* Li-Zr codoped zincblende GaN with 2.08% and 4.17% of the cations replaced, respectively, zero stress, one Ga45Zr2LiN48 special quasirandom structure (SQS): r2SCAN meta-GGA (remark: not checked against measurements) relative energy (wurtzite phase = 0) 25.2 meV per formula unit
* porous OSG low-k dielectric (SiCOH) with Si:CH3 = 3:2 (represented by Si27C18O45H54), reaction Si-CH3 + H2O → Si-OH + CH4 of one molecule with one Si-CH3 bond, avg. over 3 typical bond sites: rev-vdW-DF2 on r²SCAN+rVV10 geometries (remark: barely checked against measurements; the glass is a bond-switching model; probably about 0.2 eV too low, to judge by coupled cluster on molecules) saddle-point energy (isolated molecule + pristine glass taken as zero) 1.82 eV, ΔE‡ relative to the molecule's lowest minimum beside the bond 2.14 eV
* gas-phase dissociative ionization e⁻ + GeMeF3 → GeF3⁺ + CH3 + 2 e⁻: ωB97M-V//ωB97X-D3(BJ) (remark: not checked against measurements) thermochemical reaction threshold ΔE(0 K) 13.77 eV
* clean TiN (100) facet, reaction Ru(dmbd)(CO)3 → Ru(dmbd)(CO)2* + CO* (Ru(dmbd)(CO)3 = tricarbonyl(2,3-dimethylbutadiene)ruthenium) at a full inhibitor layer of butanethiol (bound by BuSH → C4H9S* + ½ H2; 5.6 per nm²), in-plane cell area 1.78 nm²: r²SCAN+rVV10 (remark: not checked against measurements; from a constrained structure, not a true saddle; the inhibitors move aside, over an unknown barrier; the reference layer relaxed to a lower form) energy of the transition state with respect to the separated reactants 5.64 eV, E_TS(inhibited) − E_TS(uninhibited), each at its best site 6.63 eV
* CH3C(O)CHC(CH2)O adsorbed on Co/Si-terminated CoSi(100) precovered with 15.4 Si per nm², 1.17 nm² cell: r²SCAN+rVV10//rev-vdW-DF2 (remark: the same calculation in rev-vdW-DF2 missed its lab check on clean surfaces; the surface itself rearranges; an adsorbed state may be short-lived; the slab's lower magnetic state isn't used) E_form (ref. CH4(g), H2O(g), H2(g)) 4.54 eV, adsorption energy relative to that on the clean surface (positive = destabilized) 0.08 eV
* gaseous MoO2Br⁻, triplet, anion of: bromodioxomolybdenum: ωB97X-D3(BJ) (remark: a ground state's spin is unsure) harmonic wavenumber of normal mode 1 of 6 in order of increasing frequency 119 cm^-1, harmonic wavenumber of normal mode 2 of 6 in order of increasing frequency 126 cm^-1, harmonic wavenumber of normal mode 3 of 6 in order of increasing frequency 209 cm^-1, harmonic wavenumber of normal mode 4 of 6 in order of increasing frequency 332 cm^-1, harmonic wavenumber of normal mode 5 of 6 in order of increasing frequency 913 cm^-1, harmonic wavenumber of normal mode 6 of 6 in order of increasing frequency 985 cm^-1
* Y in place of Zr paired with a vacancy of O at the 180° domain wall on (010) in polar orthorhombic (Pca21) ZrO2, with the tetragonal pattern reversed and the polar layers in register, which is locally Pbca, charge +1, defect at (0, 0, 0) and (-0.25, -0.25, -0.25) of the non-polar parent's cell, 3-fold O site, one defect per 54 Å² of wall: r²SCAN+rVV10 (remark: not checked against measurements; uncorrected for its images' field, which can attract the wall) binding energy of the defect to the domain wall, positive for attraction -0.012 eV, magnitude of the defect energy difference between the two domains 0.714 eV
* isolated neutral Co–Kr atom pair, lowest-energy state found, classical scattering from the repulsive branch, as a function of c.m. collision energy: scalar-relativistic LDA (remark: not checked against measurements) momentum transfer cross-section σ_mt at a collision energy of 100 eV 3.70 Å², momentum transfer cross-section σ_mt at a collision energy of 300 eV 2.34 Å², momentum transfer cross-section σ_mt at a collision energy of 1000 eV 1.30 Å², momentum transfer cross-section σ_mt at a collision energy of 3000 eV 0.661 Å²